First-principles data

When CsNiO2 (space group Cmce) is calculated with r2SCAN+U, the total magnetic moment per atom is 0.00 Bohr magnetons per atom.

We ran DFT (r2SCAN) on NiIr$_6$Ge$_{14}$ (space group Im$\bar{3}$m) and found that its total magnetic moment per atom is 0.00 Bohr magnetons per atom.

When MnFeSc$_2$O$_6$ (space group P2$_1$/m) is calculated with r2SCAN+U, the total magnetic moment per atom is 0.00 Bohr magnetons per atom.

When Cu$_9$Ta$_{10}$F$_{60}$ (space group P$\bar{1}$) is calculated with r2SCAN+U (remark: the magnetic order is undecided), the total magnetic moment per atom is 0.01 Bohr magnetons per atom.

When Mn$_2$Ge (space group P6$_3$/mmc) is calculated with DFT (r2SCAN), the total magnetic moment per atom is 0.00 Bohr magnetons per atom.

When Fe(CH$_6$N$_3$)$_2$(SO$_4$)$_2$F (space group C2/c) is calculated with r2SCAN+rVV10, the total magnetic moment per atom is 0.00 Bohr magnetons per atom.

When Li3CuBeS3 (space group Cm) is calculated with DFT (r2SCAN), the total magnetic moment per atom is 0.00 Bohr magnetons per atom.

We ran DFT (r2SCAN) on Co2GeAs (space group P-6m2) (remark: the magnetic order is undecided) and found that its total magnetic moment per atom is 0.00 Bohr magnetons per atom.